At the HISS level, oxygen interstitial near the heterointerface of an amorphous HfO₂ film on amorphous Al₂O₃ (depth of 5.1 Å in amorphous Al₂O₃ from interface 2, 2 O neighbor(s) in charge state +2, 3 Al neighbor(s) in charge state -2) (remark: one site in one model; a metastable level in HSE06; the defect moves or rebonds away from this site; its depth differs with its charge; the same calculation in HSE06 missed its lab check) shows an ε(+1/0) − E_VBM, a-HfO₂ of 1.02 eV.
At the DFT (r2SCAN) level, oxygen vacancy with 2 incorporated hydrogen atoms near the interface of amorphous HfO₂ on amorphous SiO₂ (a-HfO₂ side of interface 1, d = 2.7 Å) (remark: one site in one model; a metastable level in HSE06; the glass itself may hold the carrier; the same calculation in HSE06 missed its lab check) shows an ε(+2/+1) − E_VBM, a-HfO₂ of 3.88 eV, an ε(0/-1) − E_VBM, a-HfO₂ of 4.29 eV and an ε(-1/-2) − E_VBM, a-HfO₂ of 3.85 eV.